With PBEsol on r2SCAN+rVV10 geometries, we obtain for rutile TiO2 with 4 Zn for Ti and 8 Sb for Ti in 12 formula units (lowest arrangement found, stress-free, space group P42/mnm, the ideal rutile cell's axes a ≤ b) (remark: this method missed its lab check) an optical dielectric constant along the a axis of 4.62, an optical dielectric constant along the b axis of 4.62 and an optical dielectric constant along the c axis of 4.94. With PBEsol, we obtain for a (001) superlattice of perovskite BaTiO3 and BaSnO3 (1 and 1 cation planes in turn, stress-free, space group Amm2, pseudocubic axes a ≤ b) (remark: the same calculation in PBEsol on the r2SCAN+rVV10 structure missed its lab check) an optical dielectric constant along the a axis of 5.07, an optical dielectric constant along the b axis of 5.07 and an optical dielectric constant along the c axis of 5.23. Calculations on a rutile (100) TiO2/SnO2 SL (cation planes per layer: 7/1, stress: 0, space group: P2, axes: ideal rutile) with PBEsol (remark: the same calculation in PBEsol on the r2SCAN+rVV10 structure missed its lab check; the rutile cell can't hold a distortion that may lower it) yield an optical dielectric constant along the a axis of 6.69, an optical dielectric constant along the b axis of 6.84 and an optical dielectric constant along the c axis of 8.03. Calculations on the 8-formula-unit perovskite BaZrO3 cell containing 1 Mg and 1 W in place of Zr atoms (lowest-energy configuration found, zero stress, space group C2/m, pseudocubic axes with a ≤ b ≤ c) with LDA (remark: the same calculation in PBEsol on the r2SCAN+rVV10 structure missed its lab check) yield an optical dielectric constant along the a axis of 4.96, an optical dielectric constant along the b axis of 4.96 and an optical dielectric constant along the c axis of 4.94. With PBEsol on r2SCAN+rVV10 geometries, we obtain for perovskite SrTiO3 with 1 Bi for Sr and 1 Sc for Ti in 8 formula units (one quasi-random cell, stress-free, space group R3, pseudocubic axes a ≤ b ≤ c) (remark: this method missed its lab check) an optical dielectric constant along the a axis of 5.84, an optical dielectric constant along the b axis of 5.84 and an optical dielectric constant along the c axis of 5.84. Calculations on PbTiO3 (perovskite) ((110)-oriented film under 0% biaxial strain, space group P1, pseudocubic setting with a ≤ b) with PBEsol on r2SCAN+rVV10 geometries (remark: this method missed its lab check) yield an optical dielectric constant along the a axis of 7.55, an optical dielectric constant along the b axis of 6.96 and an optical dielectric constant along the c axis of 7.31. With LDA, we obtain for perovskite CaTiO3 with 4 Ca replaced by Na and 4 Ti by Ta in a supercell of 8 formula units (P1, one SQS, σ_ij = 0, pseudocubic frame with a ≤ b ≤ c) (remark: the same calculation in PBEsol on the r2SCAN+rVV10 structure missed its lab check) an optical dielectric constant along the a axis of 5.70, an optical dielectric constant along the b axis of 5.65 and an optical dielectric constant along the c axis of 5.58. With PBEsol on r2SCAN+rVV10 geometries, we obtain for lanthanum- and vanadium-doped TiO2 anatase (1 La and 1 V in place of titanium in 16 formula units) (lowest-energy config. found, stress σ = 0, s.g. P1, ideal anatase axes a ≤ b) (remark: this method missed its lab check) an optical dielectric constant along the a axis of 6.60, an optical dielectric constant along the b axis of 6.37 and an optical dielectric constant along the c axis of 6.10.